crystal	functional	remark	result
zinc-blende BeTe(110)/orthorhombic BaPdS2(010)	r²SCAN+rVV10	-	work of separation 0.436 J/m²; shortest distance across 2.17 Å; interface dipole 2.33 eV
Os(0001)/ζ-Fe2N-structured Mo2C(101) interface	r²SCAN+rVV10	-	work of separation 4.49 J/m²; work of adhesion (at most twice the metal's surface energy) 4.49 J/m²; contact angle 76.6 degrees; spacing 1.88 Å
Immm V3B4(001) on P42/mnm SnO2(110)	r²SCAN+rVV10	this method failed a lab check: work of separation	work of separation 3.07 J/m²
hexagonal Sc2O2S(0001)/monoclinic Y2SiO5(10-1)	r²SCAN+rVV10	-	work of separation 1.24 J/m²; shortest distance across 1.89 Å; interface dipole -0.00459 eV
cubic BaMoO3(100)/cubic KMgF3(100)	r²SCAN+rVV10	this method failed a lab check: work of separation	work of separation 1.88 J/m²
cubic GeTe(111)/rhombohedral CsICl2(11-20)	r²SCAN+rVV10	-	work of separation 0.386 J/m²; shortest distance across 2.35 Å; interface dipole 0.230 eV
fcc Pd(110)/cubic V3Sb(110)	r²SCAN+rVV10	-	work of separation 5.96 J/m²; shortest distance across 2.35 Å; contact potential 0.908 eV
tetragonal TiAl3(101)/tetragonal SnO2(101)	r²SCAN+rVV10	this method failed a lab check: work of separation	work of separation 3.99 J/m²